Computed values

ordered BeZn0.5Cd0.5Te2 in Pc by r²SCAN -> lowest q = 0 optical phonon frequency ν_opt (minus sign if imaginary) 42.98 cm⁻¹
RbLi2InCl6 in R-3 by GGA-PBEsol -> C44 5.33 GPa, polycrystalline Poisson's ratio ν (Hill average) 0.280, aggregate compressional wave velocity VP 3.241 km/s, aggregate shear-wave velocity VS 1.792 km/s, ΘD (elastic) 197.4 K
Ba2PtH4 in I4/mmm by HSE -> calculated energy band gap 2.33 eV
Cu2HgPbSe2Te2 in Fmm2 by HSE -> DOS within ~0.2 eV of EF 0.099 states/eV per atom
Si3C in Imm2 by r²SCAN -> ΔHf 0.45 eV atom⁻¹
RbKMgCl4 in I4mm by GGA-PBEsol -> bulk modulus B0 23 GPa
Pb4CdS3Se2 in I4mm, +1.5% biaxial strain in the (110) plane by HSE -> lowest q = 0 optical phonon frequency ν_opt (minus sign if imaginary) -63.46 cm⁻¹
ZnIn2S2Se2 in P1 by PBEsol+D3 -> calculated energy band gap 1.17 eV
Li2BaSe2 in I4/mmm by MACE-MPA-0 (machine-learned potential) -> cell volume per atom 23.5 Å³/atom
MnFe2Al in Fm-3m, using the MnFe2Ga cell parameters by LAK -> DOS within ~0.2 eV of EF 1.081 states/eV per atom, average band velocity magnitude at EF 2.709 10⁵ m/s, spin polarization ratio near the Fermi energy -69.19 %, maximum site-projected spin moment 3.398 μ_B
MgNbIrZn in F-43m by r²SCAN -> ρ 9.964 g/cm^3, mean nearest-neighbour distance 2.727 Å, lattice parameter along the a axis 6.298 Å, ⟨dNN⟩ (Nb site, 8-fold coordination) 2.727 Å
MnFe2Si3 in Cmmm by HSE03 -> calculated energy band gap 0.00 eV
zinc metagermanate in R-3, using the ZnHfO3 cell parameters by HSEsol -> calculated energy band gap 2.56 eV
NbWSSe3 in P3m1 by HSE06+D3(BJ) -> DOS within ~0.2 eV of EF 0.375 states/eV per atom
ordered MgSiP1.5Sb0.5 in C2 by SevenNet-l3i5 (machine-learned potential) -> ΔHf -0.31 eV atom⁻¹
Na2AgCl3 in Immm by PBEsol+D3(BJ) -> ΔHf -1.44 eV atom⁻¹
Pb3Zn2SeSTe3 in Cm by GGA-PBEsol -> aggregate compressional wave velocity VP 2.370 km/s, aggregate shear-wave velocity VS 1.253 km/s, ΘD (elastic) 133.6 K
Na2Hf3ZrN6 in Cm by r²SCAN (remark: doubtful) -> electron effective mass m* 0.71 m₀
PbCd3TeSSe2 in Cm by r²SCAN -> ΔHf -0.63 eV atom⁻¹
V3W5 in Im-3m, (110) biaxial strain, ε = -0.75% by GGA-PBEsol -> DOS within ~0.2 eV of EF 0.531 states/eV per atom, total energy per atom referenced to zero strain 2.362 meV/atom, average in-plane stress (tensile positive) -3.378 GPa
Ti3Ga5 in Pmmm by LDA -> ΔHf -0.52 eV atom⁻¹
CsGaTe2 in C2 by HSE -> calculated energy band gap 2.40 eV
Sc3In2GaN6 in P-3m1 by r²SCAN+rVV10 -> cell volume per atom 11.4 Å³/atom
Ca2HgZn3O6 in P3m1 by MACE-MPA-0 (machine-learned potential) -> bulk modulus B0 90 GPa